* GeOS in I212121, #24: DFT-r2SCAN formation energy -1.0 eV per atom
* Ag2BeSiO4 in I-4: DFT-PBEsol formation energy -1.8 eV per atom
* CuPt2RhO6 in C2/m, #12: r²SCAN+U formation energy -0.7 eV per atom
* Hg3Re8Se16 in P-1: r²SCAN+rVV10 formation energy -0.4 eV per atom
* Fe7Ga5Al19 in Pm: DFT-r2SCAN formation energy -0.2 eV per atom
* Lu2GeO5 in Pnnm: r²SCANh formation energy -3.1 eV per atom
* Ag2PbBi in P-6m2, #187: DFT-r2SCAN formation energy 0.1 eV per atom
* Cu37Ga9Si6 in R3m, #160: DFT-r2SCAN formation energy -0.1 eV per atom
* KNa3(N3)4 in P422: DFT-r2SCAN formation energy -0.1 eV per atom
* InTe3 in Cmcm, #63: r²SCAN+rVV10 formation energy -0.2 eV per atom
* TlYO3 in P-3c1, #165: DFT-r2SCAN formation energy -2.3 eV per atom
* Zn4BeO5 in I-4, #82: DFT-r2SCAN formation energy -1.9 eV per atom